Simulation summary

CH2CH2OH adsorbed on Rh(111) with a precoverage of 3.0 PF3 nm⁻², periodic surface cell of 1.01 square nanometres
functional: r²SCAN+rVV10//rev-vdW-DF2
remark: the same calculation in rev-vdW-DF2 missed its lab check on clean surfaces; the slab's lower magnetic state isn't used
formation energy referenced to gas-phase CH4, H2O and H2: 1.28 eV
weakening of adsorption relative to the clean surface (positive if weaker): -0.10 eV

Al(CH3)Cp adsorbed on Al/Cu-terminated θ-CuAl2(101)
functional: RPBE//rev-vdW-DF2
remark: the same calculation in rev-vdW-DF2 missed its lab check
E_form (ref. Al(s), CH4(g), H2(g)): 7.11 eV

CHC* on C-precovered Ir(111), 3.9 C nm⁻², periodic surface cell of 1.03 square nanometres
functional: r²SCAN+rVV10//rev-vdW-DF2
remark: the same calculation in rev-vdW-DF2 missed its lab check on clean surfaces; the layer rearranges into a higher form than its reference, and a lower one may exist; the search may have missed a lower arrangement of the layer
E_f (vs. CH4(g), H2(g)): 3.34 eV
weakening of adsorption relative to the clean surface (positive if weaker): 0.73 eV

a Si vacancy near the interface of Si3N4 on Si(001), 3.8 Å into the Si from interface 1, at a site bonded to 4 Si, Fermi level at the VBM of Si, against Si
functional: HISS
remark: one site in one model; the defect moves or rebonds away from this site; includes a wider rearrangement of the stack; not converged with the cell's size; not checked against measurements
defect formation energy E_f for q = -2: 5.49 eV

adsorbed NH2 on a ruthenium (10-15) surface already covered with 1.8 ethylbenzene molecules per square nanometer, 1.69 nm² cell, PhEt: ethylbenzene
functional: r²SCAN+rVV10//rev-vdW-DF2
remark: the same calculation in rev-vdW-DF2 missed its lab check on clean surfaces
E_f (vs. NH3(g), H2(g)): -1.14 eV

atomic H on Ni2Si(100) (δ phase, axes b < a < c, Ni-terminated) precovered with 2.9 CH2CHCH2 per square nanometre, periodic surface cell of 1.05 square nanometres
functional: r²SCAN+rVV10//rev-vdW-DF2
remark: the same calculation in rev-vdW-DF2 missed its lab check on clean surfaces
formation energy relative to H2(g): -0.38 eV
weakening of adsorption relative to the clean surface (positive if weaker): -0.04 eV

hfac adsorbed on Al/Cu-terminated η2-CuAl(001) (axes b < c < a), hfac: hexafluoroacetylacetonate
functional: RPBE//rev-vdW-DF2
remark: the same calculation in rev-vdW-DF2 missed its lab check; some starts fell apart, so it may be short-lived
ΔE_form (ref. H2O(g), CH4(g), HF(g), H2(g)): 9.66 eV

cyclo[C(CH2CH3)(SiH2)CHCHCHCH] adsorbed on Co/Si-terminated CoSi2(110)
functional: RPBE//rev-vdW-DF2
remark: the same calculation in rev-vdW-DF2 missed its lab check
formation energy referenced to gas-phase CH4, SiH4 and H2: 7.85 eV

NH2 on Al-terminated ZrAl3(110) with the ZrAl₃-type (D0₂₃) structure
functional: r²SCAN+rVV10//rev-vdW-DF2
remark: the same calculation in rev-vdW-DF2 missed its lab check
E_f (vs. NH3(g), H2(g)): -1.63 eV

model 3 of an O vacancy near the interface of SiO2 on polar 4H-SiC faces, 2.3 Å into amorphous SiO2 from interface 2, C face (000-1) of 4H-SiC against SiO2, site bonded to 2 Si, EF at the 4H-SiC VBM, O2 molecule reference
functional: HISS
remark: one site in one model; not checked against measurements
defect formation energy E_f for q = +2: 5.85 eV
defect formation energy E_f for q = +1: 6.12 eV
defect formation energy E_f for q = 0: 5.72 eV

Pt(CH3)3Cp adsorbed on Si-terminated PtSi(011) (axes b < a < c) precovered with 3.8 N(CH3)2 per nm², periodic surface cell of 1.58 square nanometres
functional: r²SCAN+rVV10//rev-vdW-DF2
remark: the same calculation in rev-vdW-DF2 missed its lab check on clean surfaces
formation energy (against Pt(CH3)3Cp(g)): -0.60 eV

N replacing O near the interface of an amorphous SiO2 layer on amorphous InGaZnO4, 3.0 Å into the amorphous InGaZnO4 from interface 1, at a site bonded to 1 Ga + 1 In + 2 Zn, Fermi level at the VBM of amorphous InGaZnO4, against N2 molecules and O2 molecules
functional: HSE
remark: one site in one model; includes a wider rearrangement of the stack; not converged with the cell's size; an unsure charge correction; not checked against measurements
defect formation energy E_f for q = +5: -7.35 eV
defect formation energy E_f for q = +4: -4.11 eV

O vacancy near the interface between amorphous SiO2 and monolayer MoS2, SiO2 on top, site with bonds to 2 Si in the amorphous SiO2 layer, 7.3 Å from interface 2, EF at the top of the monolayer MoS2 valence band, with respect to O2 molecules
functional: r²SCAN+rVV10
remark: one site in one model; not checked against measurements
defect formation energy E_f for q = +1: 7.20 eV
defect formation energy E_f for q = 0: 5.93 eV

NH2NH adsorbed on Mo(110) with a precoverage of 1.8 CH2CHCHCH2 nm⁻², periodic surface cell of 1.12 square nanometres
functional: RPBE//rev-vdW-DF2
remark: the same calculation in rev-vdW-DF2 missed its lab check on clean surfaces; the layer has a lower arrangement that the search missed
E_f (vs. NH3(g), H2(g)): 0.99 eV
weakening of adsorption relative to the clean surface (positive if weaker): 0.43 eV

Ni(cyclo[CCHCHCHCH]) adsorbed on Si-terminated NiSi2(111) precovered with 15.6 Ni per nm², periodic surface cell of 1.15 square nanometres
functional: r²SCAN+rVV10//rev-vdW-DF2
remark: the same calculation in rev-vdW-DF2 missed its lab check on clean surfaces
E_form (ref. Ni(s), CH4(g), H2(g)): 6.10 eV

interstitial H defect in the near-interface region of an amorphous Al2O3/monolayer WSe2 stack, 0.4 Å into the monolayer WSe2 from interface 2, bonded to 1 O at charge +1, bonded to 2 Al at charge -1, Fermi level at the VBM of monolayer WSe2, against H2 molecules
functional: r²SCAN+rVV10
remark: one site in one model; its depth differs with its charge; not checked against measurements
defect formation energy E_f for q = +1: -0.31 eV
defect formation energy E_f for q = -1: 1.71 eV